SnVTi$_2$ (space group P4/mmm), in the Ti$_2$TaSn lattice
functional: DFT-HSE06
density of states within about 0.2 eV of the Fermi level: 0.554 states/eV per atom
mean Fermi velocity: 4.073 10⁵ m/s

Na$_2$GeTeO$_6$ (space group R-3)
functional: DFT-PBEsol
lowest optical phonon at the zone centre (negative if imaginary): 91.79 cm⁻¹

CaN2 (space group I4/mmm)
functional: r²SCAN+D3(BJ)
resistivity times mean free path, ρλ (in the basal plane): 13.55 10⁻¹⁶ Ω m²
resistivity times mean free path, ρλ (along c): 6.404 10⁻¹⁶ Ω m²

Pb2HgSn3S6 (space group C2/m)
functional: DFT-HSE06
calculated smallest direct gap: 0.827 eV

Ti$_2$ZrS$_3$Se$_3$ (space group P3m1)
functional: r²SCAN+D3(BJ)
density: 4.418 g/cm³
mean distance to the nearest neighbour: 2.510 Å
lattice constant a: 3.567 Å
lattice constant c: 17.74 Å
mean distance from the Ti site to its 6 nearest neighbours: 2.504 Å

Ba2N2Cl (space group C2/c)
functional: DFT-HSE06
formation energy: -1.2 eV/atom

As2STeSe (space group P2/m, #10)
functional: r²SCAN+rVV10
volume: 24 Å³/atom

Au$_4$Rh$_5$ (space group I4/mmm)
functional: BEEF-vdW
density of states within about 0.4 eV of the Fermi level: 1.597 states/eV per atom